Simulation summary

compound, system, theory, remark, XPS chemical shift ΔE_b of the In 3d level relative to its mean in the defect-free film [eV]
amorphous InGaZnO4 (a-InGaZnO4), "In atom (with a share of the trapped electrons; neighbours O at 2.17, 2.21, 2.25 and 2.27 Å; nearest metal Ga at 2.74 Å; 1.7 Å from the defect) at an O vacancy (charge 0; the missing O was bonded to 1 In, 1 Ga and 2 Zn; nearest metals In at 1.7 Å, Ga at 1.7 Å, Zn at 2.4 Å, Zn at 2.8 Å and In at 3.6 Å)", HSE06 ΔSCF on r2SCAN geometries, not checked against measurements; a learned potential made the glass, -0.13